Simulation summary

r²SCAN+rVV10 run on TlK2AsS3 (space group P213) finished: volume = 27.9 Å³/atom
r2SCAN meta-GGA run on TiScH4 (space group P4/mmm) finished: volume = 8.1 Å³/atom